DFT results

IrInO4 in P21/c, monoclinic, neutral indium on the iridium site, supercell size: 24 atoms / DFT (PBEsol) / electronic density of states near the Fermi level (within about 0.4 eV) 0.525 states/eV per atom
Y4IrTe3 in Cmmm, orthorhombic, neutral yttrium on the tellurium site (site 1 of 2), supercell size: 32 atoms / DFT (PBEsol) / electronic density of states near the Fermi level (within about 0.4 eV) 0.704 states/eV per atom
LaCoNiAs2 in I-4m2, tetragonal, (100) facet, 6.1 Å thin film / HSE06 hybrid DFT / total magnetic moment per atom 0.38 μ_B/atom
SrAgIn2 in Cmcm, orthorhombic, neutral vacant indium site, supercell size: 32 atoms, reference: pure elements / r²SCAN+SOC (remark: doubtful: it includes the strain energy of another functional's geometry) / formation energy E_f 1.21 eV
YPSe4, silicon substitutional on phosphorus in a sheet, substituted fraction x = 1/6 / HSE06 hybrid DFT (remark: doubtful) / work function φ 6.65 eV
MnFe in P-6m2, hexagonal, (11-20) facet, 8.5 Å thin film / N12 (remark: doubtful: it includes the strain energy of another functional's geometry) / γ_surf 3.34 J/m2
MgY3N in Pm-3m, cubic, neutral interstitial oxygen atom, supercell size: 40 atoms / optB88-vdW / electronic density of states near the Fermi level (within about 0.4 eV) 0.821 states/eV per atom
Cd8Zn6SeS13 in C2, monoclinic / HSE06 hybrid DFT / unit-cell parameter a 5.679 angstrom / length of lattice vector b 40.31 angstrom / length of lattice vector c 5.679 angstrom
Zr2ZnSi in Amm2, orthorhombic / PET-OMat-S (machine-learned potential) / bulk modulus B0 119 GPa
InGaAs2, slab model of the (110) surface, film thickness ~8 Å / HISS+SOC / electron affinity (EA) 3.72 eV
Ga2Se2Te in I41md, tetragonal, titanium substitutional on gallium, substituted fraction x = 1/16 / HISS / calculated E_gap (HOMO-LUMO) 2.561 eV / net μ_spin per cell 1 μ_B / largest local magnetic moment (spin contribution) 0.917 μ_B
CaNi8 in I4/mmm, tetragonal, neutral interstitial oxygen atom, supercell of 27 atoms, under calcium-rich conditions / DFT (PBEsol) / formation energy E_f -1.81 eV